Simulation summary

With PBEsol, we obtain for RuWO5 (space group I4mm) a density of states within about 0.2 eV of the Fermi level of 0.631 states/eV per atom, a spin polarisation near the Fermi level of -5.81 % and a largest spin moment on one atom of 0.418 μB. Calculations on Cu3Zn2Al5 (space group Cm) (-2.4% uniaxial strain along [001]) with PBEsol yield a volume of 14 Å³/atom. With PBE, we obtain for Al₅InN₆ (space group P31m) (+3% biaxial strain parallel to (0001)) (remark: without LO-TO splitting) a highest zone-center phonon frequency of 697 cm-1. Calculations on ordered CuAl₀.₅Ga₀.₅Se₂ (space group P3̄m1) with PBEsol0 yield a calculated smallest direct gap of 1.931 eV. With WC, we obtain for LaCo3Si2 (space group P6/mmm) (remark: doubtful) a density of states within about 0.2 eV of the Fermi level of 0.441 states/eV per atom. With MACE-MPA-0 (machine-learned potential), we obtain for ordered Ga₀.₅Al₀.₅As₀.₅Sb₀.₅ (space group Pmm2) (uniaxial [100] strain of -1%) an energy relative to the unstrained cell of 0.677 meV/atom and a uniaxial stress, positive in tension of -0.817 GPa. Calculations on ordered W₀.₇₅Mo₀.₂₅S₂ (space group P6̄m2) (uniaxial [11̄00] strain of +0.5%) with CHGNet 0.3.0+D3(BJ) (machine-learned potential) yield an energy relative to the unstrained cell of 0.154 meV/atom and a uniaxial stress, positive in tension of 0.593 GPa. Calculations on CaIn₂Si₂ (space group P4mm) (+1.5% uniaxial deformation along [001], cell otherwise fixed) with r2SCAN yield a density of states within about 0.2 eV of the Fermi level of 0.143 states/eV per atom. Calculations on VWCN (space group R3m) (+2% uniaxial strain along [0001]) with r2SCAN yield a volume of 10 Å³/atom. With MACE-MPA-0 (machine-learned potential), we obtain for Al2PCl (space group Pmn21) a lowest optical phonon at the zone centre (negative if imaginary) of 43.05 cm⁻¹. With PBEsol, we obtain for CuAu-ordered GaP₀.₅As₀.₅ a calculated smallest direct gap of 1.046 eV. In experiments on GaP0.5As0.5 (alloy, F-43m), the smallest direct gap is 2.04 eV (polycrystal, 1e+17 carriers per cm³, 300 K, electroreflectance). With revPBE+D3(BJ), we obtain for In2PSb (space group R3m) a lowest optical phonon at the zone centre (negative if imaginary) of 35.14 cm⁻¹. Calculations on ordered In₀.₇₅Al₀.₂₅N (space group C2/m) (uniaxial [010] strain of +2%) with PBE yield an energy relative to the unstrained cell of 3.745 meV/atom and a uniaxial stress, positive in tension of 5.093 GPa. Calculations on GeSi3O8 (space group Fmm2) (at 6 GPa) with r2SCAN (remark: doubtful) yield a hole mass (harmonic mean over directions) of 2.155 m_e. With r2SCAN, we obtain for Ti₂W₅ (space group Fmmm) (uniaxial [100] strain of +2%) a density of states within about 0.2 eV of the Fermi level of 0.800 states/eV per atom. Calculations on ZnTe (space group P6₄22) with PBE yield a lowest optical phonon at the zone centre (negative if imaginary) of 39.11 cm⁻¹.